Calculated properties

At the DFT-PBEsol level, the (20-21) surface of PdW2N3 (P-6m2) shows a surface energy γ of 2.43 J/m2.
According to DFT-r2SCAN, the (110) surface of ErNi4P2 (P42/mnm) (no spin) has a surface energy γ of 1.93 J/m2.
At the r2SCAN+rVV10 level, a Cs2GeCl4(010) slab (Pnma) shows a surface energy γ of 0.21 J/m2.
At the r2SCAN+rVV10 level, a RuCa2Cl6(001) slab (C2/m) shows a surface energy γ of 0.10 J/m2.
At the DFT-r2SCAN level, the (10-12) surface of hexagonal Laves phase Mn2Co3Ge (P63/mmc) shows a surface energy γ of 1.92 J/m2.
According to DFT-r2SCAN, a Pd12Ti(111) slab (Im-3) has a surface energy γ of 1.62 J/m2.
According to DFT-r2SCAN, the (110) surface of Mg16Hf16PN31 (Fmm2) has a surface energy γ of 2.28 J/m2.
At the r2SCAN+rVV10 level, the (100) surface of half-Heusler MgNiSb (F-43m) (no spin) shows a surface energy γ of 1.42 J/m2.